First-principles data

ordered Ge0.5Si4.5C [P3m1, no. 156] by PBE => lattice parameter along the a axis 3.648 angstrom, c lattice constant 18.32 angstrom, density 2.747 g/cm3, average nearest-neighbor distance 2.162 angstrom, shortest Ge–neighbor distance in the first coordination shell 2.331 angstrom, maximum distance from Ge to its first-shell neighbors 2.412 angstrom
Tl [P63/mmc] by PBE (remark: doubtful: the k-mesh, or the interpolation on it, may be too coarse) => lattice parameter along the a axis 3.613 angstrom, c lattice constant 5.502 angstrom, average nearest-neighbor distance 3.452 angstrom, shortest Tl–neighbor distance in the first coordination shell 3.452 angstrom, maximum distance from Tl to its first-shell neighbors 3.613 angstrom [experiment: a = 3.45, c = 5.52 Å (hcp, phase stable below 230 C)]
ordered Hf0.5Ti0.5Si [Pmn21, no. 31], under biaxial strain of -2.25% in the (001) plane by PBE => lattice parameter along the a axis 3.632 angstrom, b 6.564 angstrom, c lattice constant 5.207 angstrom, density 7.558 g/cm3, average nearest-neighbor distance 2.502 angstrom, shortest Ti–neighbor distance in the first coordination shell 2.536 angstrom
Mg2InAl3O8 [R-3m] by PBEsol => lattice parameter along the a axis 5.813 angstrom, c lattice constant 14.84 angstrom, density 4.272 g/cm3, average nearest-neighbor distance 1.952 angstrom, shortest O–neighbor distance in the first coordination shell 1.922 angstrom, maximum distance from O to its first-shell neighbors 2.128 angstrom
CoSiW [Amm2, no. 38], uniaxial [010] strain of +1.6% by PBE => lattice parameter along the a axis 7.527 angstrom, b 4.921 angstrom, c lattice constant 8.077 angstrom, density 12.03 g/cm3, average nearest-neighbor distance 2.420 angstrom, shortest Co–neighbor distance in the first coordination shell 2.254 angstrom
hcp Ru [P63/mmc], +2.25% biaxial strain in the (0001) plane by r2SCAN => lattice parameter along the a axis 2.766 angstrom, c lattice constant 4.217 angstrom, density 12.01 g/cm3, average nearest-neighbor distance 2.645 angstrom, shortest Ru–neighbor distance in the first coordination shell 2.645 angstrom, maximum distance from Ru to its first-shell neighbors 2.766 angstrom [experiment: unstrained Ru (P63/mmc): a = 2.71 Å (surface lattice constant of (0001)); unstrained Ru (hexagonal, P63/mmc): density 12.45 g/cm³]
BiKO6Sn2 [Amm2, no. 38], uniaxial [010] strain of +1% by PBE => lattice parameter along the a axis 8.235 angstrom, b 5.870 angstrom, c lattice constant 5.913 angstrom, density 6.757 g/cm3, average nearest-neighbor distance 2.159 angstrom, shortest K–neighbor distance in the first coordination shell 2.935 angstrom
PbSeSnTe [Pmn21, no. 31], at 3 gigapascals by rev-vdW-DF2 => lattice parameter along the a axis 4.369 angstrom, b 11.78 angstrom, c lattice constant 4.444 angstrom, density 7.730 g/cm3, average nearest-neighbor distance 2.899 angstrom, shortest Sn–neighbor distance in the first coordination shell 2.741 angstrom
P6Ta3V7 [P-62m, no. 189] by PBE => lattice parameter along the a axis 7.120 angstrom, c lattice constant 4.870 angstrom
MnO [R-3m], -1.5% biaxial strain in the (0001) plane by PBEsol => lattice parameter along the a axis 3.098 angstrom, c lattice constant 7.414 angstrom, density 5.733 g/cm3, average nearest-neighbor distance 2.174 angstrom, shortest O–neighbor distance in the first coordination shell 2.174 angstrom, maximum distance from O to its first-shell neighbors 2.174 angstrom [experiment: unstrained MnO (NaCl type, rhombohedrally distorted, R-3m): a = 4.45 Å; unstrained MnO (manganosite, Fm-3m): density 5.36 g/cm³]
GeSSb2Te3, 2D sheet by r2SCAN => lattice parameter along the a axis 4.150 angstrom, average nearest-neighbor distance 2.876 angstrom, vertical height h between the lowest and highest atoms 10.90 angstrom, shortest S–neighbor distance in the first coordination shell 2.700 angstrom, maximum distance from S to its first-shell neighbors 2.700 angstrom
Nd6Ni2Sn [Immm] by PBE => lattice parameter along the a axis 9.443 angstrom, b 10.21 angstrom, c lattice constant 10.50 angstrom